Hf₅ZrN₄ [C2/m], (401) surface / r²SCAN+rVV10 / E_surf 2.49 J m-2
CaCuIn₂ [Cmcm], (010) surface / DFT-r2SCAN (remark: on (010), with the saddle 0.52 eV below the gas) / DFT-r2SCAN reaction barrier for CO₂ dissociation starting from the free molecule and clean surface 0.00 eV